DFT results

At the PBEsol on rescaled r2SCAN geometries level, a free-standing 0.67 nm thick (111) film of Ir (space group Fm-3m) (3 atomic layers, with 7.8 O atoms/nm² adsorbed in an ordered layer on the top face) (remark: not checked against measurements) shows an energy of adsorption per oxygen atom from 1/2 O₂, negative when bound, neglecting zero-point vibrations of -1.76 eV.